DFT results

MS0 predicts that S substituting for C in Ti2AlC MAX phase (space group P63/mmc) (1 in 8) has an electronic density of states near the Fermi level (within about 0.4 eV) of 0.410 states/eV per atom.